reaction Si(SiH3)2(OH)-SiH3 + HF (Si-Si cleavage, aqueous, Si cluster model), 1 further explicit water, etchant at 1 mol/L, associative path
functional: ωB97M-V/SMD//B3LYP-D4
remark: this method missed its lab check; the change with temperature is unreliable; a lower path may exist
free energy of activation ΔG_act (80 °C, max. rise from reactants or any prior minimum): 145.5 kJ/mol
base-10 logarithm of the per-bond Eyring rate in s⁻¹ at 80 °C and an etchant concentration of 1 mol L⁻¹: -8.7